Calculated properties

a search for surface states (r2SCAN+rVV10) run on Ag2BeSiSe4 in I-4 (remark: a learned potential puts a cut that couldn't be used 0.16 J/m² lower) finished: computed band gap narrowing due to occupied surface states = 0.00 eV, computed extent of unoccupied surface states into the band gap = 0.00 eV